Simulation summary

## MgNiAl5 [I4/mmm, no. 139]
r2SCAN meta-GGA results
ΔEf: -0.22 eV per atom

## Ta2Mo2SiB6 [Cmmm, no. 65]
r2SCAN meta-GGA results
ΔEf: -0.54 eV per atom